1. Ce2Co15Ni2 [R-3m]: r²SCAN+DMFT at 600 K with a fixed double counting and no 4f levels on trivalent Ce absorption coefficient at a wavelength of 5000 nm from dynamical mean-field theory 38.9 per μm, band gap in the paramagnetic state (DMFT optics) 0.0 eV, DMFT optical spectral weight below 0.5 eV relative to band theory 84 %, R(5000 nm) from DMFT 89 %, flat-surface solar absorptivity calculated by DMFT 32.8 %
2. monoclinic Co2Ce2Ge2C [C2/m, #12]: r²SCAN+DMFT at 600 K with a fixed double counting and no 4f levels on trivalent Ce absorption coefficient at a wavelength of 5000 nm from dynamical mean-field theory 29.1 per μm, band gap in the paramagnetic state (DMFT optics) 0.0 eV, DMFT optical spectral weight below 0.5 eV relative to band theory 97 %, R(5000 nm) from DMFT 87 %, flat-surface solar absorptivity calculated by DMFT 48.9 %